First-principles data

In3Ga2P2Sb3 [R3m], -1% uniaxial strain along [0001] by r2SCAN → energy relative to the unstrained cell 0.883 meV/atom, uniaxial stress, positive in tension -0.980 GPa